Compound  Space group  Case  Theory  Result
Fe2SSe  P4mm  neutral vacancy on the iron sublattice, 32-atom simulation cell  r2SCAN+rVV10  density of states within about 0.4 eV of the Fermi energy 0.912 states/eV per atom; spin polarization near E_F -6.76 %; net spin magnetic moment per cell 41.28 Bohr magnetons; largest local magnetic moment (spin contribution) 2.748 Bohr magnetons
(100) YPt3As surface  I4mm  8.0 Å thick layer  HISS  work function Φ 4.0 eV